Simulation summary

- protonolysis reaction RhF6 + HN(CH3)2 → Rh(N(CH3)2)F5 + HF in the gas phase: ωB97X-D3(BJ) (remark: spin-contaminated) reaction entropy at 298 K and 1 bar -9.3 J/(mol K), zero-point contribution to the reaction enthalpy -13.7 kJ/mol
- the gas-phase protolysis Hf(CH3O)4 + HI → Hf(CH3O)3I + CH3OH: ωB97X-D3(BJ) reaction entropy at 298 K and 1 bar 12.6 J/(mol K), zero-point contribution to the reaction enthalpy 15.5 kJ/mol
- the gas-phase insertion Co(tmeda)Cl2 + SiF2 → Co(SiClF2)(tmeda)Cl, tmeda: tetramethylethylenediamine: ωB97X-D3(BJ) reaction entropy at 298 K and 1 bar -173.4 J/(mol K), zero-point contribution to the reaction enthalpy 7.4 kJ/mol
- Si(OCH3)4 + HBr → SiBr(OCH3)3 + CH3OH (gas-phase protonolysis): ωB97X-D3(BJ) reaction entropy at 298 K and 1 bar 17.6 J/(mol K), zero-point contribution to the reaction enthalpy 10.2 kJ/mol
- oxidative addition MoI4(g) + HI(g) → MoHI5(g): ωB97X-D3(BJ) reaction entropy at 298 K and 1 bar -147.5 J/(mol K), zero-point contribution to the reaction enthalpy 9.2 kJ/mol
- gas-phase ligand exchange Pt(CH3)3Cp + AlH3 → PtH(CH3)2Cp + AlH2(CH3): ωB97X-D3(BJ) reaction entropy at 298 K and 1 bar 27.4 J/(mol K)
- InCl2F + HF → InClF2 + HCl (gas-phase protonolysis): ωB97X-D3(BJ) reaction entropy at 298 K and 1 bar 3.9 J/(mol K), zero-point contribution to the reaction enthalpy -4.9 kJ/mol
- reaction VOCl3(g) + SiH2Cl2(g) → VO(SiHCl2)Cl2(g) + HCl(g): ωB97X-D3(BJ) (remark: a species has a lower, rearranged form) reaction entropy at 298 K and 1 bar -2.4 J/(mol K), zero-point contribution to the reaction enthalpy -6.8 kJ/mol